Computed values

[a collision-limit estimate on r2SCAN-D4//PBE0-D3(BJ) with Lindemann falloff] the gas-phase reaction Al(CH2CHCH2)(N(CH3)2)2 → Al(CH2CHCH2)(N(CH3)2) + N(CH3)2 (remark: not checked against measurements): log10 of an upper bound on the rate constant in s⁻¹ (300 °C, in 100 Pa of N2) = -11.2
[a collision-limit estimate on r2SCAN-D4//PBE0-D3(BJ) with Lindemann falloff] gas-phase reaction CH3NHCHCH2 → CH3NCHCH2 + H (remark: not checked against measurements): log10 of an upper bound on the rate constant in s⁻¹ (300 °C, in 100 Pa of N2) = -14.1
[a collision-limit estimate on ωB97M-V//PBE0-D3(BJ) with Lindemann falloff] gas-phase reaction SiF3CH3 → SiF3CH2 + H (remark: not checked against measurements): log10 of an upper bound on the rate constant in s⁻¹ (300 °C, in 100 Pa of N2) = -21.8
[a collision-limit estimate on CCSD(T)//PBE0-D3(BJ) with Lindemann falloff] the gas-phase reaction Al(hfac)Cl2 → AlCl2 + hfac, hfac: hexafluoroacetylacetonate (remark: not checked against measurements): log10 of an upper bound on the rate constant in s⁻¹ (300 °C, in 100 Pa of N2) = -31.0